{"compound": "Ga4NiCo2Mn", "space_group": "R-3m", "method": "r²SCAN", "average net Bader charge per Mn atom [e]": 0.40, "average net Bader charge per Co atom [e]": -0.35, "average net Bader charge per Ni atom [e]": -0.36, "average net Bader charge per Ga atom [e]": 0.17}